DFT results

amorphous In-Zn-O with In:Zn = 5:1, In atom (bonded to 5 O; 3.58 Å from the defect) at interstitial H (charge +1; as a hydroxyl; nearest metals Zn at 2.4 Å, In at 2.6 Å, In at 2.7 Å, In at 3.0 Å and In at 3.1 Å); HSE06 on r²SCAN geometries (remark: such values missed their lab check, which had only other elements; a learned potential made the glass; the sign means little, as η is near 1); C_Q (e²qQ/h) of ¹¹⁵In 193 MHz
amorphous mixed oxide of indium, gallium and zinc in the atomic proportions 3:1:1, In atom (bonded to 5 O; 2.79 Å from the defect) at interstitial H (charge -1; as a hydroxyl; nearest metals In at 2.7 Å, In at 2.7 Å, In at 2.7 Å, In at 2.8 Å and Ga at 3.1 Å); HSE06 on r²SCAN geometries (remark: such values missed their lab check, which had only other elements; a learned potential made the glass; metals trap two of the electrons, and in HSE06 such forms are almost never as stable as charge +1; includes a lasting rearrangement of the glass; the sign means little, as η is near 1); C_Q (e²qQ/h) of ¹¹⁵In -124 MHz